We ran PBEsol on the band of the bend of NH bonded to two Si (one mode per cell) at the reacting site before the step N-MoF5* + N2H4 → N-MoF4(NHNH2)* + HF (earlier: MoF6 binds at N-H and loses F as HF; one surface proton had also moved) on β-phase Si<sub>3</sub>N<sub>4</sub> (0001) surface with areal densities of 6.0 NH<sub>2</sub>/nm² and 6.0 NH/nm² (A<sub>cell</sub> = 1.5 nm²) (remark: such values missed their lab check in r2SCAN+rVV10) and found that its harmonic wavenumber is 1202 cm^-1.
When the carbon–oxygen complex (C<sub>Al</sub>–O<sub>i</sub>) in α-Al<sub>2</sub>O<sub>3</sub> (charge -1, C1 symmetry, local vibrational mode: the highest of 3, shared by the defect's O and C) is calculated with HSE06 at r²SCAN's lattice (remark: its lab check passed, but had no case like this), the harmonic wavenumber is 2061 cm^-1.
We ran r²SCAN+rVV10 on the band of the Ge-H stretch of GeH bonded to two Ge (one mode per cell) at the reacting site after the step GeH3* → GeH* + H2(g) (at two bonded surface atoms (Ge-GeH3 and Ge-H)) on otherwise H-passivated (110) surface of Si (A<sub>cell</sub> = 1.3 nm²) (remark: the product may have lower forms) and found that its harmonic wavenumber is 1921 cm^-1, its anharmonic vibrational frequency in the Morse approximation is 1845 cm^-1 and its harmonic vibrational frequency upon H-to-D isotopic substitution is 1368 cm^-1.
When the band of the O-H stretch of hydrogen-bonded OH bonded to Si (one mode per cell) at the reacting site after the step O-HfCl3* + NH3 → O-HfCl2(NH2)* + HCl (earlier: HfCl4 binds at O-H and loses Cl as HCl) on α-cristobalite SiO<sub>2</sub>(101) slab bearing 4.9 single silanols (≡Si-OH) per square nanometer of surface (A<sub>cell</sub> = 1.6 nm²) is calculated with r²SCAN+rVV10 (remark: such values missed their lab check in r2SCAN+rVV10; the product may have lower forms), the harmonic wavenumber is 3100 cm^-1 and the harmonic vibrational frequency upon H-to-D isotopic substitution is 2266 cm^-1.
When gaseous ScOCl⁻ (doublet, anion of: chlorooxoscandium) is calculated with ωB97X-D3(BJ), the harm. freq. (mode 1/3, ascending) is 159 cm^-1, the harm. freq. (mode 2/3, ascending) is 331 cm^-1 and the harm. freq. (mode 3/3, ascending) is 941 cm^-1.
When gaseous NiOI⁻ (triplet, anion of: iodooxonickel) is calculated with ωB97X-D3(BJ), the harm. freq. (mode 1/4, ascending) is 111 cm^-1, the harm. freq. (mode 2/4, ascending) is 114 cm^-1, the harm. freq. (mode 3/4, ascending) is 212 cm^-1 and the harm. freq. (mode 4/4, ascending) is 884 cm^-1.
We ran r²SCAN+rVV10 on a gain peak (mostly the symmetric C-H stretch of CH3 bonded to Si; the lower in wavenumber of 2 such) in the infrared difference spectrum (after less before, reacting groups only, field normal to the surface, 20 cm-1 line width) of the step O-H* + SiMe3(NMe2) → O-SiMe3* + HNMe2 on hydroxylated bixbyite In2O3(111), with 3.4 bridging OH per nm² (1.8 nm² cell) (remark: such values missed their lab check in r2SCAN+rVV10; noisy force constants; the product may have lower forms) and found that its harmonic wavenumber is 2966 cm^-1.
We ran ωB97X-D3(BJ) on gaseous TaOF2 (name: difluorooxotantalum) and found that its harm. freq. (mode 1/6, ascending) is 21 cm^-1, its harm. freq. (mode 2/6, ascending) is 164 cm^-1, its harm. freq. (mode 3/6, ascending) is 253 cm^-1, its harm. freq. (mode 4/6, ascending) is 664 cm^-1, its harm. freq. (mode 5/6, ascending) is 675 cm^-1 and its harm. freq. (mode 6/6, ascending) is 1038 cm^-1.